First-principles data

r2SCAN run on Ni12AlAgCu2 [P-1, triclinic] finished: a-axis lattice constant = 4.320 angstrom, b-axis length = 6.635 angstrom, unit cell dimension c = 6.650 angstrom, mass per unit volume = 8.989 g/cc, ⟨d_NN⟩ = 2.447 angstrom, shortest Ag–X distance (X in the first shell) = 2.539 angstrom
HSE06 run on CsKNb2O6 [Amm2] finished: average volume per atom = 14.5 Å³ per atom